[r2SCAN meta-GGA] Hf2B3 (space group Cmcm): cell volume per atom = 11.1 Å³/atom